Computed values

- Na₂Cu₂TeO₆ in C2/m: r²SCAN shifted to the HSE06 gap optical absorption edge at 1 μm⁻¹ (direct transitions only) 3.98 eV, calculated onset energy in excess of the band gap Eg 0.05 eV, optical absorption edge at 10 μm⁻¹ (direct transitions only) 3.99 eV, direct absorption coefficient at 589 nm 0.00 per μm, limiting efficiency of a 0.5-micrometre-thick solar cell based on the direct absorption spectrum 0.0 %